Computed values

| Formula | Symmetry | Case | Functional | Result |
|---|---|---|---|---|
| LaWN3 (lanthanum tungsten nitride) | Pna21, orthorhombic | temperature: 300 | Boltzmann equation in PET-MAD, on a structure that the potential relaxed and DFT didn't | proportion of lattice thermal conductivity due to interband phonon tunnelling at room temperature (Boltzmann transport, machine-learned interatomic potential) 17 %; Γ_4ph/Γ_total of heat-carrying modes (300 K, BTE, ML potential) 6 %; phonon mean free path at 50% cumulative lattice thermal conductivity at room temperature (BTE, machine-learning potential) 6.0 nm |
| InPd3 | Pm-3m, cubic | - | r²SCAN | lowest principal value of ρe-ph at room temperature from the r2SCAN functional 9.88 μΩ cm; resistivity anisotropy ρ_max/ρ_min (r2SCAN) 1; phonon-limited resistivity at 77 K from the Ziman formula (r2SCAN) 1.90 μΩ cm; temperature coefficient of the phonon-limited resistivity at room temperature in r2SCAN 0.35 % per K; Drude mean free time of electrons at room temperature from the r2SCAN functional 16.7 fs; ħω_p (r²SCAN) 5.44 eV |